Calculated properties

## amorphous InGaZnO4 with a low mass density of 5.53 g cm⁻³, Ga atom (bonded to 4 O; 3.01 Å from the defect) at interstitial H (charge -1; as a hydroxyl; nearest metals Zn at 2.5 Å, Ga at 2.6 Å, In at 2.7 Å, Zn at 2.8 Å and Ga at 3.0 Å)
r2SCAN results
remark: not checked against measurements; a learned potential made the glass; the structure isn't a minimum in HSE06; metals trap two of the electrons, and in HSE06 such forms are almost never as stable as charge +1; includes a lasting rearrangement of the glass; without the cell's charged background, about 0.2 eV higher per unit of positive charge; with the core hole its sign may differ
initial-state Ga 1s binding energy relative to the average for gallium in the defect-free film: 0.53 eV
defect-induced initial-state shift in the Ga 1s binding energy of the same atom: 0.21 eV